Crystal	Space group	Case	Functional	Remark	Result
Cu₃Ge	I4/mmm	-	r²SCAN	-	cell volume per atom 12.3 A^3/atom
KVCl₆ (10-1)	C2/c	-	r²SCAN	-	surface energy γ 0.07 J/m²
Bi₂O₃ (101)	P-42₁c	-	r2SCAN+rVV10	-	VBM depth below vacuum 4.98 eV
LiLa₂Mg₁₆ (10-11)	R3m	-	r²SCAN	-	surface energy γ 0.83 J/m²
SbAsTe₃	C2/m	temperature: 600, bands: hse06, carriers: electrons, doping: 19	strained cells' stresses (r2SCAN+rVV10)	-	longitudinal modulus used as AMSET input 48 GPa
Dy2MgTa2WN6	Cmcm	(010) surface	r²SCAN	-	surface energy γ 2.20 J/m²
CaY₄ReIr₂AlH₂₄ (10-10)	P3m1	-	r²SCAN	may be polar	surface energy γ 0.76 J/m²
LuScO3	R-3	(11-20) surface	r2SCAN+rVV10	-	surface energy γ 1.69 J/m²
HfTeO4	Pca21	-	r2SCAN+D4	-	cell volume per atom 12.8 A^3/atom
SrZnOS	R3m	-	rev-vdW-DF2	-	ΔE_f -1.90 eV per atom
Li₄CoGa₂	R-3m	treated as non-magnetic	r²SCAN	-	mass density 3.86 g/cm^3; atomization energy per atom 2.53 eV per atom; N(E_F) 0.454 per eV per atom
TiSiTe	P4/nmm	spin-orbit: if heavy	the Boltzmann equation for a metal (on r2SCAN's electron-phonon coupling, with PBEsol's spin-orbit correction)	-	r2SCAN electron-phonon resistivity at 300 K, SOC-corrected where applicable 21.55 micro-ohm cm; phonon-limited electrical resistivity at 300 K in the lowest-resistivity direction 14.77 micro-ohm cm; electrical resistivity anisotropy ratio (max/min) 17.80; r2SCAN electron mean free path at 300 K, including any spin-orbit correction 13.2 nm; τ_Drude (300 K, r2SCAN, SOC-corrected where applicable) 26.2 fs; 300 K resistivity of 8-nm-wide square nanowires from r2SCAN, corrected for spin-orbit interaction where applicable 35.7 micro-ohm cm